Computed values

An O atom (neighbours Ga at 1.84 Å (which has 4 O), Zn at 1.90 Å (4 O), In at 2.09 Å (5 O); 3.32 Å from the defect) at an O vacancy holding one H (charge -1; as H on metal; the missing O was bonded to 1 In, 1 Ga and 1 Zn; nearest metals Zn at 1.5 Å, Ga at 1.9 Å, In at 2.2 Å, Zn at 2.7 Å and In at 3.1 Å) in amorphous InGaZnO$_{4}$ with a low mass density of 5.24 g cm⁻³ was studied in r2SCAN ΔSCF (remark: not checked against measurements; a learned potential made the glass; metals trap two of the electrons, and in HSE06 such forms are almost never as stable as charge +1; without the cell's charged background, about 0.2 eV higher per unit of positive charge), where its XPS chemical shift ΔE$_{b}$ of the O 1s level relative to its mean in the defect-free film equals 0.06 eV.